{"formula": "CsBe4As3", "sg": "P4/mmm", "xc": "MS0", "average electron effective mass [m₀]": 0.37}